DFT results

Pca2_1 Hf0.5Zr0.5O2(001) ferroelectric capacitor with Si-terminated CoSi2(001) electrodes under short-circuit boundary conditions, 8 cation planes thick, ordered alloy, fluorite-type CoSi2 strained to fit the film, abrupt single-domain model, polarization counted from cubic fluorite, with 1/2 O added for each outermost cation at its top interface, polarized toward the top interface
functional: PBEsol on r2SCAN+rVV10 geometries
remark: not checked against measurements; the electrode is strained by up to 5.1%
top-contact Schottky barrier for electrons minus that of the stoichiometric contact: -0.40 eV